Within HSE06 on r2SCAN+rVV10 geometries, La-doped tetragonal (P42/nmc) Hf<sub>0.75</sub>Zr<sub>0.25</sub>O<sub>2</sub> with La on 6.25% of cation sites and compensating vacancies on 1.56% of O sites (stress-free, one quasi-random Hf23Zr7La2O63 cell) (remark: not checked against measurements; the tetragonal cell is distorted, and is tetragonal only on average) is found to have a HOMO offset relative to the polar orthorhombic Pca2_1 phase, with levels aligned at the anions of 0.06 eV and a ΔE<sub>C</sub> relative to the polar Pca21 phase (aligned at the anions) of 0.39 eV.